DFT results

DFT-r2SCAN run on EuGe39Se32S8 (P1) finished: crystal density = 4.77 g cm⁻³, formation energy with respect to competing phases = 83 meV per atom, crystal binding energy relative to isolated atoms = 3.45 eV/atom
DFT-r2SCAN run on Ag3Ge5As4P2(2 1 1) slab (I-42m) (remark: perhaps lowered by a distortion) finished: surface formation energy = 0.8 J/m2
DFT-r2SCAN run on Au2Ta4N3 (gold tantalum nitride) (P63/mmc) finished: average volume per atom = 13 Å^3/atom
DFT-r2SCAN run on YScS3 (yttrium scandium sulfide) (Fddd), (0 0 1) surface finished: surface formation energy = 0.6 J/m2
DFT-r2SCAN run on ScNiGa2 intermetallic (Cmcm), (1 7 0) surface, spin-restricted finished: surface formation energy = 1.6 J/m2
r2SCAN+rVV10 run on Ag13Te (silver telluride) (P3) finished: crystal density = 9.74 g cm⁻³, formation energy with respect to competing phases = 23 meV per atom, crystal binding energy relative to isolated atoms = 3.12 eV/atom, electronic density of states at the Fermi level N(EF) = 0.22 per eV per atom
r2SCAN+rVV10 run on ErScBi2 (P-3m1) (remark: 4f moments left out) finished: magnetic moment per atom = 0.0 μB/atom
DFT-r2SCAN run on Rb2SnO3 (rubidium tin oxide) (Cmcm) finished: magnetic moment per atom = 0.0 μB/atom
DFT-r2SCAN run on Ti2CN (I41/amd) finished: heat of formation = -1.5 eV/atom
DFT-PBEsol run on MgGaAlSi10O24 (P1) finished: bulk modulus K = 50 GPa
r2SCAN+rVV10 run on La2Ga2I (lanthanum gallium iodide) (P63/mmc) finished: shear elastic modulus = 37 GPa, tensile modulus = 91 GPa
r2SCAN+rVV10 run on TlSnNb2S4 (thallium tin niobium sulfide) (P-6m2) finished: bulk modulus K = 79 GPa
DFT-HSE06 run on Ni5Sb4O15 (P-3) finished: heat of formation = -1.4 eV/atom
r2SCAN+rVV10 run on Cs6Ag3Ta2SbTe12 (Cc) finished: magnetic moment per atom = 0.0 μB/atom
DFT-HSE06 run on wolframite-type ScTaO4 (P2/c) finished: computed smallest direct band-gap energy Eg,dir = 5.84 eV
DFT-r2SCAN run on CoAu7Bi4Sb12 (cobalt gold bismuth antimonide) (R-3), (01-12) surface, spin-restricted finished: surface formation energy = 0.4 J/m2
DFT-r2SCAN run on Y2BiGaO7 (yttrium bismuth gallium oxide) (Imma) finished: magnetic moment per atom = 0.0 μB/atom
r2SCAN+rVV10 run on Mg3SiO (P4/mbm) finished: bulk modulus K = 87 GPa
DFT-r2SCAN run on Sc3Hf4Co4Cu3Sn3Sb4(1 1 0) slab (Imm2), spin-restricted finished: surface formation energy = 1.8 J/m2
r2SCAN+rVV10 run on (CO2)(SO2F2) (P42cm), (2 1 0) surface finished: surface formation energy = 0.1 J/m2
DFT-r2SCAN run on TbNi2P (terbium nickel phosphide) (Pnma), (1 0 1) surface, spin-restricted finished: electron work function = 2.6 eV
G0W0@r2SCAN (with r2SCAN's spin-orbit coupling added) run on Be2CdGe5As2Te2 (P-4m2) finished: computed minimum direct band gap (G0W0+SOC) = 0.90 eV, computed offset of the smallest direct gap above the band gap in G0W0 with SOC = 0.16 eV
DFT-r2SCAN run on SrLa6Al2ThN6 (Amm2) finished: shear elastic modulus = 49 GPa, tensile modulus = 121 GPa
r2SCAN+rVV10 run on Ca5Sn2As6 (calcium tin arsenide) (Pbam) finished: crystal density = 4.45 g cm⁻³, formation energy with respect to competing phases = 11 meV per atom, crystal binding energy relative to isolated atoms = 3.84 eV/atom
DFT-r2SCAN run on Si2O3Se(1 1 0) slab (Ima2) finished: surface formation energy = 1.1 J/m2
r2SCAN+rVV10 run on In4SnSe2S6 (Cm) finished: average volume per atom = 24 Å^3/atom
DFT (LDA) run on Zr2MoAl3 (P63/mmc), compare: mixture finished: volume in the local-density approximation = 17.16 Å^3/atom, E_f (LDA) = -0.397 eV/atom, maximum local magnetic moment (LDA) = 0.00 Bohr magnetons
the study of doping limits (r2SCAN, against HSE06's band edges) run on pyrochlore In2Ge2O7 finished: p-type doping limit above the VBM = 1.53 eV, CBM energy minus n-type Fermi-level pinning energy = -0.89 eV
DFT-r2SCAN run on CsPt5PbTe2 (cesium platinum lead telluride) (Cmmm) finished: bulk modulus K = 48 GPa
DFT-r2SCAN run on V3WO10 (Pm) finished: shear elastic modulus = 50 GPa, tensile modulus = 129 GPa
DFT-r2SCAN run on HfCo2Si2 (hafnium cobalt silicide) (Pbcm) finished: average volume per atom = 13 Å^3/atom
G0W0@r2SCAN run on Ra2CeO4 (radium cerium oxide) (I4/mmm), start: r²SCAN finished: minimum direct G0W0 band gap (r2SCAN starting point) = 4.53 eV, smallest vertical gap minus band gap by single-shot GW on r2SCAN orbitals = 0.00 eV